DFT results

crystal, case, theory, remark, result
low-density amorphous structure of InGaZnO4 at 5.24 grams per cubic centimetre, "In atom (neighbours O at 2.05, 2.09 and 2.14 Å; nearest metal Zn at 3.03 Å; 3.3 Å from the defect) with the most spin in its sphere at an O vacancy holding one H (charge 0; as H on metal; the missing O was bonded to 2 In and 2 Zn; nearest metals Zn at 1.8 Å, Zn at 2.0 Å, Ga at 3.3 Å, In at 3.3 Å and In at 3.4 Å)", LAK on r²SCAN geometries, a learned potential made the glass; it may ionize in a larger cell; this form is never the stable one in HSE06, spin-up minus spin-down s-electron count in the atomic PAW sphere 0.169 electrons; spin-up minus spin-down p occupancy of the atom's PAW sphere 0.069 electrons; spin-up minus spin-down d occupation in the atom's PAW sphere 0.003 electrons
amorphous In-Ga-Zn oxide (In:Ga:Zn = 1:4:1), "H atom (neighbours Ga at 1.67 Å (which has 3 O), Ga at 2.16 Å (3 O); nearest O at 2.35 and 2.43 Å) at an O vacancy with one H 2.2 Å away (charge 0; as H on metal; the missing O was bonded to 3 Ga; the metals nearest to the vacant site are Ga at 1.6 Å, Ga at 1.7 Å, Ga at 2.4 Å, Ga at 3.7 Å and Ga at 3.7 Å)", r²SCAN, a learned potential made the glass; this form is never the stable one in HSE06, spin-up minus spin-down s-electron count in the atomic PAW sphere 0.162 electrons